Computed values

At the DFT-r2SCAN level, Ba$_{2}$TaN$_{3}$ (Cmce) shows a mean atoms-in-molecules (AIM) charge on Ba of 1.42 e, a mean atoms-in-molecules (AIM) charge on Ta of 2.33 e and a mean atoms-in-molecules (AIM) charge on N of -1.72 e.
According to DFT-r2SCAN, Y4Ag3In (R-3m) has a 4d orbital population per Y atom (occupied states) of 2.1, a band center ε_4d − E$_{F}$ of occupied Y states of -1.94 eV, a 4d orbital population per Ag atom (occupied states) of 9.7, a band center ε_4d − E$_{F}$ of occupied Ag states of -5.18 eV, a 5s orbital population per In atom (occupied states) of 1.2 and a band center ε_5s − E$_{F}$ of occupied In states of -5.87 eV.